DFT results

When B2AsSb in P-4m2 (pressurized to 8 GPa) is calculated with PET-OMat-S (machine-learned potential), the orientation-averaged phonon thermal conductivity at 300 K is 307.4 W m-1 K-1, the κ_L perpendicular to c at 300 K is 346.1 W m-1 K-1, the κ_L along the c axis at 300 K is 229.9 W m-1 K-1 and the average lattice thermal conductivity of the isotopically pure crystal at 300 K is 381.3 W m-1 K-1.
We ran PET-MAD-S 1.6+D3(BJ) (machine-learned potential) on NaZnAs in P4/nmm (-2.25% biaxial strain in the (001) plane) and found that its orientation-averaged phonon thermal conductivity at 300 K is 3.781 W m-1 K-1, its κ_L perpendicular to c at 300 K is 4.573 W m-1 K-1, its κ_L along the c axis at 300 K is 2.197 W m-1 K-1 and its average lattice thermal conductivity of the isotopically pure crystal at 300 K is 3.812 W m-1 K-1.